Simulation summary

MACE-MPA-0 (machine-learned potential) run on In4TeSeS2 [Pm], -1.5% biaxial strain in the (001) plane (remark: doubtful: it relaxed to a cell whose proportions differ from the given one's by over 8%) finished: average volume per atom = 28.1 Å³ per atom
GGA-PBEsol run on ZnCdSe2 [P-4m2], (001)-plane biaxial strain: +3% finished: average volume per atom = 25.5 Å³ per atom